First-principles data

CsCuRhBr6 [C2] by r²SCAN+rVV10 → hole mass (at 15° from a) 8.6 m_e, hole mass (along b) 13 m_e, hole mass (at 15° from the normal to the ab plane) 39 m_e
Li2RaMgP2O8 [P-3] by r2SCAN → hole mass (in the ab plane) 3.5 m_e, hole mass (along c) 4.1 m_e
Fe2Sr2LiN3 [C2/c] by r2SCAN → hole mass (at 6° from [10−1]) 0.39 m_e, hole mass (along b) 2.2 m_e, hole mass (at 6° from [101]) 7.7 m_e
ZrCrAgS4 [P2] by r2SCAN → hole mass (at 20° from c) 0.53 m_e, hole mass (at 20° from the normal to the bc plane) 0.63 m_e, hole mass (along b) 2.3 m_e
anti-Ruddlesden-Popper Sr4P2O [I4/mmm] by r²SCAN+rVV10 → hole mass (in the ab plane) 1.5 m_e, hole mass (along c) 0.80 m_e
TiInBa2Te5 [Cmc2_1] by r²SCAN+rVV10 → hole mass (along a) 1.3 m_e, hole mass (along c) 47 m_e
Sn2Mg3O7 [Cmc2_1] by r2SCAN → hole mass (along c) 3.9 m_e, hole mass (along b) 11 m_e, hole mass (along a) 13 m_e
YNaSiS4 [P2_1] by r2SCAN → hole mass (along b) 1.2 m_e, hole mass (at 11° from [10−1]) 1.5 m_e, hole mass (along [101]) 12 m_e
ZrCoCuS4 [Imma] by r2SCAN → hole mass (along a) 0.60 m_e, hole mass (along b) 1.2 m_e, hole mass (along c) 1.3 m_e
PaInNiS3 [Cmcm] by r2SCAN → hole mass (along a) 1.6 m_e, hole mass (along b) 5.2 m_e, hole mass (along c) 9.1 m_e
GdAl3(BO3)4 [C2] by r2SCAN → hole mass (along b) 15 m_e
ZnFeNpO6 [P-31c] by r²SCAN+U → hole mass (in the ab plane) 5.3 m_e, hole mass (along c) 8.7 m_e
C12H6N2S4 [P21/c] by r²SCAN+rVV10 → hole mass (at 27° from [101]) 1.2 m_e, hole mass (along b) 1.6 m_e, hole mass (at 17° from [10−1]) 36 m_e
C4H16N10O6Se [P-1] by r²SCAN+rVV10 → hole mass (at 3° from b) 2.0 m_e, hole mass (at 10° from a) 4.5 m_e
V2OF5 [P1] by r²SCAN+U → hole mass (at 12° from c) 4.6 m_e, hole mass (at 20° from [1−11]) 8.4 m_e, hole mass (at 15° from the normal to the ac plane) 9.7 m_e
FeMnMgO4 [P4_122] by r²SCAN+U → hole mass (in the ab plane) 12 m_e, hole mass (along c) 7.4 m_e
CrTiNbO6 [P42nm] by r²SCAN+U → hole mass (in the ab plane) 6.2 m_e, hole mass (along c) 7.7 m_e
KAmS2O8 [P-1] by r2SCAN → hole mass (at 4° from [10−1]) 21 m_e, hole mass (at 7° from the normal to the ac plane) 50 m_e
K4BrCl3 [Cmmm] by r²SCAN+rVV10 → hole mass (along c) 1.4 m_e, hole mass (along a) 23 m_e, hole mass (along b) 34 m_e
VFrS3 [P-1] by r²SCAN+rVV10 → hole mass (at 2° from a) 0.82 m_e, hole mass (at 10° from c) 6.1 m_e, hole mass (at 10° from the normal to the ac plane) 32 m_e
BaMg(CO3)2 [R-3m] by r2SCAN → hole mass (in the ab plane) 1.4 m_e, hole mass (along c) 8.0 m_e
Tl5PS4F2 [Amm2] by r²SCAN+rVV10 → hole mass (along a) 0.62 m_e, hole mass (along b) 1.4 m_e, hole mass (along c) 1.9 m_e
C18H48Si4Sn [R3] by r²SCAN+rVV10 → hole mass (in the ab plane) 39 m_e, hole mass (along c) 18 m_e
C14H18Cl2N2Pd [P-1] by r²SCAN+rVV10 → hole mass (at 3° from b) 15 m_e